crystal & case & functional & remark & core-level C 1s binding-energy shift (relative to C bonded to 2 H, N and C in gaseous Hf(NEt2)4, a mean over 8 such atoms) [eV] \\
\hline
(101) face of alpha-cristobalite SiO2 carrying 4.9 hydroxyls per square nanometre as single silanols & C atom (in C8H21HfN2; bonded to 2 H, N and C; C-N 1.45 Å, C-C 1.53 Å) of the adsorbed product of the step O-Hf(NEt2)3* → O-HfH(NEt2)2* + EtN=CHMe (earlier: Hf(NEt2)4 binds at O-H and loses NEt2 as HNEt2), coverage 0.61 × 10¹⁴ cm⁻² & PBEsol ΔSCF on r2SCAN+rVV10 geometries & not checked against measurements; the product may have lower forms & 0.53 \\